At the HSE06 on r2SCAN geometries level, an O atom (bonded to 3 Ga; 3.92 Å from the defect) at interstitial H (charge +1; as a hydroxyl; nearest metals Ga at 2.3 Å, Ga at 2.4 Å, Ga at 2.7 Å, Ga at 2.9 Å and Ga at 3.0 Å) in amorphous ternary oxide containing gallium and zinc in a mole ratio of 5 to 1 (remark: such values missed their lab check; a learned potential made the glass) shows an oxygen-17 quadrupolar coupling C_Q of 4.79 MHz.
According to HSE06 on r2SCAN geometries, an O atom (bonded to 2 In and 1 Zn; 2.42 Å from the defect) at an O vacancy holding one H (charge +1; as H on metal; the missing O was bonded to 1 Ga and 3 Zn; nearest metals Ga at 1.8 Å, Zn at 2.1 Å, Zn at 2.4 Å, Zn at 2.5 Å and In at 3.2 Å) in a-In–Ga–Zn–O with cation ratio In:Ga:Zn = 3:2:1 (remark: such values missed their lab check; a learned potential made the glass) has an oxygen-17 quadrupolar coupling C_Q of 4.82 MHz.
According to HSE06 on r2SCAN geometries, an O atom (bonded to 2 Ga and 1 Zn; 3.15 Å from the defect) at an O vacancy (charge 0; the missing O was bonded to 1 In, 1 Ga and 1 Zn; nearest metals Ga at 1.7 Å, Zn at 1.7 Å, In at 2.9 Å, Ga at 3.1 Å and Ga at 3.2 Å) in a-In–Ga–Zn–O with cation ratio In:Ga:Zn = 1:2:1 (remark: such values missed their lab check; a learned potential made the glass; includes a lasting rearrangement of the glass) has an oxygen-17 quadrupolar coupling C_Q of 5.65 MHz.
At the r2SCAN meta-GGA level, an O atom (bonded to 1 In and 2 Ga; 3.60 Å from the defect) at an O vacancy (charge +2; the missing O was bonded to 2 In and 1 Ga; nearest metals In at 1.6 Å, Ga at 2.6 Å, In at 2.6 Å, Ga at 3.1 Å and Ga at 3.6 Å) in amorphous ternary oxide containing indium and gallium in a mole ratio of 1 to 2 (remark: such values missed their lab check; a learned potential made the glass; includes a lasting rearrangement of the glass) shows an oxygen-17 quadrupolar coupling C_Q of 5.48 MHz and an EFG tensor asymmetry of 0.50.
At the r2SCAN meta-GGA level, an O atom (bonded to 4 In at 2.15 to 2.33 Å) in a-In–Ga–Zn–O with cation ratio In:Ga:Zn = 10:1:1 (pristine, quenched model 6) (remark: such values missed their lab check; a learned potential made the glass) shows an oxygen-17 quadrupolar coupling C_Q of -1.58 MHz and an EFG tensor asymmetry of 0.44.
According to LAK on r2SCAN geometries, an O atom (neighbours Ga at 1.88 Å (which has 4 O), Zn at 1.95 Å (4 O), Zn at 2.08 Å (4 O), Zn at 2.14 Å (4 O); 2.4 Å from the defect) at interstitial H (charge -1; as H on metal; nearest metals Zn at 1.6 Å, Zn at 1.8 Å, Ga at 3.1 Å, Ga at 3.1 Å and Zn at 3.3 Å) in amorphous ternary oxide containing gallium and zinc in a mole ratio of 1 to 1 (remark: such values missed their lab check; a learned potential made the glass; usually not the lowest form at this charge) has an oxygen-17 quadrupolar coupling C_Q of 3.36 MHz and an EFG tensor asymmetry of 0.58.
According to LAK on r2SCAN geometries, an O atom (neighbours In at 2.04 Å (which has 5 O), In at 2.10 Å (5 O), In at 2.20 Å (5 O); 2.56 Å from the defect) at an O vacancy holding one H (charge +1; as H on metal; the missing O was bonded to 3 In and 1 Zn; nearest metals In at 2.3 Å, In at 2.4 Å, In at 2.4 Å, Zn at 2.7 Å and In at 2.9 Å) in amorphous In-Zn oxide (In:Zn = 2:1) (remark: such values missed their lab check; a learned potential made the glass; the structure isn't a minimum in HSE06; includes a lasting rearrangement of the glass) has an oxygen-17 quadrupolar coupling C_Q of 3.63 MHz and an EFG tensor asymmetry of 0.31.
According to HSE06 on r2SCAN geometries, an O atom (bonded to 2 Ga; to 3 Ga without the defect; 2.95 Å from the defect) at an O vacancy (charge 0; the missing O was bonded to 1 In and 2 Ga; nearest metals Ga at 1.4 Å, In at 1.7 Å, Ga at 2.6 Å, Ga at 3.5 Å and Ga at 3.5 Å) in amorphous ternary oxide containing indium and gallium in a mole ratio of 1 to 5 (remark: such values missed their lab check; a learned potential made the glass; includes a lasting rearrangement of the glass) has an oxygen-17 quadrupolar coupling C_Q of -6.45 MHz.
According to HSE06 on r2SCAN geometries, an O atom (bonded to 3 In and 1 Ga; to 3 In without the defect; 3.04 Å from the defect) at an O vacancy with one H 4.3 Å away (charge +1; as H on metal; the missing O was bonded to 3 Ga and 1 Zn; the metals nearest to the vacant site are Ga at 2.1 Å, Zn at 2.2 Å, Ga at 2.4 Å, Ga at 2.5 Å and Ga at 3.1 Å) in InGaZnO$_{4}$ (amorphous, low density, 5.53 g/cm³) (remark: such values missed their lab check; a learned potential made the glass; the structure isn't a minimum in HSE06) has an oxygen-17 quadrupolar coupling C_Q of 2.32 MHz.
According to HSE06 on r2SCAN geometries, an O atom (bonded to 4 In; 2.80 Å from the defect) at interstitial H (charge +1; as a hydroxyl; nearest metals Zn at 2.4 Å, In at 2.6 Å, In at 2.7 Å, In at 2.8 Å and Zn at 2.8 Å) in amorphous ternary oxide containing indium and zinc in a mole ratio of 5 to 1 (remark: such values missed their lab check; a learned potential made the glass) has an oxygen-17 quadrupolar coupling C_Q of 4.07 MHz.
At the r2SCAN meta-GGA level, an O atom (bonded to 1 Ga and 3 Zn; 2.91 Å from the defect) at interstitial H (charge -1; as H on metal; nearest metals Zn at 1.7 Å, Zn at 1.8 Å, Zn at 1.9 Å, Zn at 2.6 Å and Zn at 3.3 Å) in amorphous Ga-Zn oxide (Ga:Zn = 1:2) (remark: such values missed their lab check; a learned potential made the glass; usually not the lowest form at this charge) shows an oxygen-17 quadrupolar coupling C_Q of -2.71 MHz and an EFG tensor asymmetry of 0.34.
According to r2SCAN meta-GGA, an O atom (bonded to 4 In; 2.96 Å from the defect) at interstitial H (charge -1; as H on metal; nearest metals In at 1.9 Å, In at 2.0 Å, In at 2.8 Å, In at 3.0 Å and In at 3.3 Å) in amorphous In$_{2}$O$_{3}$ (a-In$_{2}$O$_{3}$) (remark: such values missed their lab check; a learned potential made the glass; usually not the lowest form at this charge) has an oxygen-17 quadrupolar coupling C_Q of 2.86 MHz and an EFG tensor asymmetry of 0.33.